We ran r²SCAN on substitutional Si on the P site at the Ga core of the Lomer edge dislocation in cubic GaP (F-43m) (Burgers vector 1/2⟨110⟩, line along ⟨110⟩, glide plane (001), core structure: 5/7 ring, one defect per 15.4 Å of line) (remark: not checked against measurements; includes the potential of a charged line, which depends on the cell; the crystal between the cell's cores is strongly sheared) and found that its core-site defect level (+1/0) above bulk E_v is 0.41 eV and its core-site defect level (0/-1) above bulk E_v is 0.41 eV.